First-principles data

[DFT-HSE06] Re8Sc3U [P3m1] (remark: doubtful: it includes the strain energy of another functional's geometry): ΔH_mix relative to URe2 (P63/mmc) and ScRe2 (P63/mmc) = -9.695 meV/atom
[DFT-r2SCAN] Sr2SiO4 [Fddd], Sn substituting for Si, 1 in 6: a-axis lattice constant = 6.489 angstrom, lattice constant b = 10.32 angstrom, length of lattice vector c = 12.98 angstrom, mean distance between the dopant and its 4 nearest neighbours = 1.947 angstrom, ΔV/V (per-atom volumes) = 2.742 %
[DFT-PBEsol] AgAu2Cu2Pd2 [C2/m], neutral missing Au atom, 28-atom cell, from the pure elements: defect formation enthalpy ΔHf = 1.5 eV
[HISS] Al2HfSc4 [R-3m]: calculated Eg = 0.0 eV
[PBEsol+D4] PSU (100) surface [P4/nmm], 9.3 Å film: DOS within ~0.2 eV of EF = 1.781 states/eV per atom, spin polarization around the Fermi energy = 78.22 %, largest atomic spin magnetic moment = 1.925 μB
[DFT-r2SCAN] Al2Co2Ti (11-20) surface [R3m], 8.2 Å film: calculated Eg = 0.0 eV
[DFT-r2SCAN] CrFe2Al [P4/mmm]: DOS within ~0.2 eV of EF = 0.582 states/eV per atom, mean Fermi speed = 2.348 10⁵ m/s, spin polarization around the Fermi energy = 88.83 %, largest atomic spin magnetic moment = 1.564 μB
[DFT (LDA)] Hf2S3Se5Sn2 [P3m1], substitutional Br on the Se site (site 3 of 5), 1 in 15 (remark: doubtful: it includes the strain energy of another functional's geometry): ΔE_sub = -0.5 eV
[DFT-PBEsol] HgMg2Te6Zn3 [P3m1], substitutional Cl on the Te site (site 1 of 6), 1 in 18: a-axis lattice constant = 4.470 angstrom, length of lattice vector c = 21.54 angstrom, mean distance between the dopant and its 4 nearest neighbours = 2.922 angstrom, ΔV/V (per-atom volumes) = 1.007 %
[DFT-PBEsol] Al3C6Ga5 [Pm] (remark: doubtful: it relaxed to a cell whose proportions differ from the given one's by over 8%): harmonic mean of the directional hole effective masses = 0.459 m₀, median optical excitation energy = 4.941 eV, ΔH_mix relative to Al4C3 (R-3m) and Ga4C3 (R-3m) = 9.906 meV/atom
[DFT-r2SCAN] Cd2MgSe3 [P3m1]: calculated Eg = 1.5 eV
[PBEsol+DMFT] Te6Ti3V [R-3], substitutional Zr on the Ti site (6-fold site), 1 in 12: maximum dynamically screened moment of a d shell in the paramagnetic state = 2.365 μB, largest unscreened (instantaneous) d-shell local moment = 2.760 μB
[DFT-r2SCAN] TiZn [P4/mmm], (101) surface, 18.0 Å film: mean NN distance = 2.736 angstrom, film thickness (nucleus to nucleus) = 15.83 angstrom, shortest interatomic distance d_min = 2.726 angstrom
[DFT-r2SCAN] AgAlO2 [I-42d], (110) surface, 7.0 Å film: calculated smallest direct gap = 1.871 eV
[DFT-r2SCAN] NbVRu2 [P4/mmm], (110) surface, 6.2 Å film: mean NN distance = 2.567 angstrom, film thickness (nucleus to nucleus) = 4.188 angstrom, shortest interatomic distance d_min = 2.479 angstrom
[DFT-r2SCAN] Al10CuPtW4 [I4/mmm], substitutional Fe on the Al site (next to 8 Al and 4 W), 5% Fe: DOS within ~0.4 eV of EF = 0.346 states/eV per atom, spin polarization around the Fermi energy = -14.24 %, total magnetization of the cell = 5.247 μB, largest atomic spin magnetic moment = 3.139 μB
[PET-OMat-S (machine-learned potential)] Al5P4Sb [Cm]: compression modulus = 73 GPa
[DFT-PBEsol] Zr2PtNi2 [P4/mbm], (100) surface, 3.4 Å film: calculated Eg = 0.0 eV
[DFT-r2SCAN] BaGaGeH [P3m1], neutral missing H atom, 36-atom cell: average outward movement of the atoms coordinating the defect site = -0.044 angstrom, largest displacement magnitude among host-lattice atoms = 0.044 angstrom
[DFT-r2SCAN] Ni2O7Y2 [Fd-3m], substitutional N on the O site (next to 2 Ni), 1 in 28: total magnetization of the cell = 1 μB, largest atomic spin magnetic moment = 0.759 μB
[DFT-r2SCAN] PdPt5V4 [P4/mmm], substitutional Ir on the Pt site (site 3 of 3), 10% Ir: a-axis lattice constant = 2.705 angstrom, length of lattice vector c = 19.42 angstrom, mean distance between the dopant and its 12 nearest neighbours = 2.688 angstrom, ΔV/V (per-atom volumes) = -0.311 %
[r2SCAN+SOC] Mg2Pd8Zn [Cmmm], substitutional In on the Mg site, 1 in 6 (remark: doubtful: it includes the strain energy of another functional's geometry): ΔE_sub = 0.0 eV
[DFT-HSE06] As4Ga3In [Amm2]: ΔH_mix relative to InAs (P42/mnm) and GaAs (P42/mnm) = 18.68 meV/atom
[DFT-PBEsol] F6RhY [R-3], substitutional Pb on the Rh site, 1 in 4: total magnetization of the cell = 0.994 μB, largest atomic spin magnetic moment = 0.140 μB
[SOGGA] NpAl4 [Imma], (100) surface, 8.8 Å film (remark: not the ground state): calculated Eg = 0.0 eV
[GAM] BaPSb2 [C2/m], substitutional Rb on the Ba site, 1 in 8: ΔE_sub = 1.0 eV
[DFT-PBEsol] Co4Ge6Sr, thin (001)-oriented layer, about 8 Å thick (on the ordered crystal's own axes): VBM depth below vacuum = 4.4 eV
[DFT-r2SCAN] BiCaPd, thin (100)-oriented layer, about 11 Å thick (on the ordered crystal's own axes): work function φ = 3.9 eV
[DFT-r2SCAN] Cd4Gd3LaPd8 [Pm-3m]: DOS within ~0.4 eV of EF = 0.511 states/eV per atom, spin polarization around the Fermi energy = 3.20 %, largest atomic spin magnetic moment = 6.842 μB
[AM05] rhombohedral CdO3Sn, substitutional Ir on the Cd site, 1 in 8 (remark: doubtful: it includes the strain energy of another functional's geometry): ΔE_sub = 3.7 eV
[HSE06+D3(BJ)] SSnTe [Pmc21] (remark: doubtful: it includes the strain energy of another functional's geometry): E_form = -0.3 eV per atom
[r2SCAN+SOC] Au4Pd2Sr (100) surface [I4/mmm], 10.4 Å film: DOS within ~0.2 eV of EF = 0.366 states/eV per atom